{"compound": "niggliite (PtSn)", "method": "HISS", "density of states within about 0.2 eV of the Fermi energy [states/eV per atom]": 0.280, "Fermi-surface average of v_F [10⁵ m/s]": 13.00}